DFT results

With EAM (force field), we obtain for orthorhombic Ag8CuNi (Cmmm, No. 65) (biaxially strained by -3% in the (001) plane) (remark: without LO-TO splitting) a highest Γ-point phonon frequency of 208 cm-1.
Calculations on orthorhombic Sc2SiAl (Pmma, No. 51) (keeping the Sc2GaAl lattice) with BEEF-vdW yield a mean density of states in a window of roughly ±0.2 eV centred on E_F of 0.846 states/eV per atom.
Calculations on monoclinic ordered Mg0.25Cd0.5Hg0.25S0.25Se0.75 (Pm, No. 6) with SG4 yield a bulk modulus of 52 GPa.
Calculations on Mo2CuAl5 (P4/mmm) with EAM (force field) yield a cell volume per atom of 16.4 A^3/atom.
Calculations on orthorhombic ordered Ta1.5Nb0.5WCu (Pmm2, No. 25) with PBEsol yield a θ_D from elastic constants of 278.3 K.
With MS-PBEl, we obtain for cubic Ce3GaO (Pm-3m, No. 221) a highest spin moment of any atom of 0.565 μB.
Calculations on MgAl2O4 spinel (+2.4% [111] uniaxial strain) with PBEsol+D3(BJ) yield a one-third of the trace of the high-frequency dielectric tensor of 3.093, a n_avg (long-wavelength limit, mean over directions) of 1.759 and a n_e − n_o of 0.014. In experiments on unstrained MgAl2O4 (Fd-3m), the electronic permittivity is 3 (square of refractive index). In experiments on unstrained MgAl2O4 (spinel, Fd-3m), the refractive index is 1.719 (at 589 nm, natural mineral).
With LDA (VWN), we obtain for tetragonal BaMgIn3 (I-4m2, No. 119) (biaxially strained by -1% in the (001) plane) a theoretical E_gap of 0.00 eV.
With PBEsol, we obtain for tetragonal Ag2NiCu (P4/mmm, No. 123) a bulk modulus of 150 GPa.
With MACE-MPA-0 (machine-learned potential), we obtain for Sc2MnRu2Sn (P-3m1) an elastic stiffness c44 of 65.73 GPa, a polycrystalline Poisson's ratio ν (Hill average) of 0.256, a polycrystalline P-wave velocity of 5.396 km/s, a transverse acoustic velocity v_T in polycrystalline form of 3.089 km/s and a θ_D from elastic constants of 401.0 K.
Calculations on triclinic MnAl2S2Se2 (P1, No. 1) with TPSS yield a theoretical E_gap of 1.84 eV.
With PBEsol, we obtain for LaBiAl2O6 (R3) a lowest Γ-point phonon frequency excluding acoustic modes (imaginary reported as negative) of 87.69 cm-1, a one-third of the trace of the high-frequency dielectric tensor of 5.630 and a n_avg (long-wavelength limit, mean over directions) of 2.373.
Calculations on orthorhombic ordered Ge0.5Si2.5C (Pmm2, No. 25) with LAK yield a cell volume per atom of 15.2 A^3/atom.
Calculations on trigonal ordered HfSeTe0.25S0.75 (P3m1, No. 156) with GW (G₀W₀@r2SCAN) yield a theoretical E_gap of 1.28 eV.
Calculations on cubic Sc6Ga2N (Fm-3m, No. 225) (biaxially strained by +0.5% in the (001) plane) with LDA yield a mean density of states in a window of roughly ±0.2 eV centred on E_F of 0.852 states/eV per atom.
Calculations on orthorhombic Ga2BP3 (Cmc21, No. 36) (-0.75% [010] uniaxial strain) with MS0 yield a cell volume per atom of 16.8 A^3/atom.
With PBEsol, we obtain for rhombohedral Li2TiTeO6 (R3, No. 146) an elastic stiffness c33 of 110.2 GPa, an elastic stiffness c44 of 15.73 GPa, a highest Γ-point phonon frequency of the simulation cell of 673.8 cm-1, a polycrystalline Poisson's ratio ν (Hill average) of 0.317, a polycrystalline P-wave velocity of 5.448 km/s and a transverse acoustic velocity v_T in polycrystalline form of 2.820 km/s.
Calculations on rock-salt RaSe with DD-r2SCANH yield a theoretical E_gap of 3.78 eV.
With r2SCAN+D4, we obtain for tetragonal Al5P2AsN2 (I-4m2, No. 119) (under an applied pressure of 1.5 GPa) a low-frequency dielectric constant of 11.2.
With r2SCAN+SOC, we obtain for tetragonal Pb4HgTeSe4 (I4/m, No. 87) (remark: doubtful: it includes the strain energy of another functional's geometry) a formation energy of -0.43 eV atom⁻¹.
Calculations on rhombohedral BaSrBiTaO6 (R3, No. 146) with r2SCAN+D3(BJ)-ATM yield a conduction-band effective mass of 0.63 m_e.
Calculations on tetragonal ordered CdSe0.5Te0.5 (P-4m2, No. 115) (-0.75% [001] uniaxial strain) with LDA yield a cell volume per atom of 29.7 A^3/atom.
Calculations on tetragonal ordered AgBr0.2I0.8 (I4/mmm, No. 139) with PBEsol yield a lowest Γ-point phonon frequency excluding acoustic modes (imaginary reported as negative) of 16.98 cm-1, a one-third of the trace of the high-frequency dielectric tensor of 7.906 and a n_avg (long-wavelength limit, mean over directions) of 2.812.
With TASK, we obtain for PtCu2Al2 (P3m1) a mean density of states in a window of roughly ±0.2 eV centred on E_F of 0.284 states/eV per atom.